compound	symmetry	case	method	volume [Å³/atom]
ZrTiGe2	Pmmn	at 6 GPa	GGA-PBEsol	16.4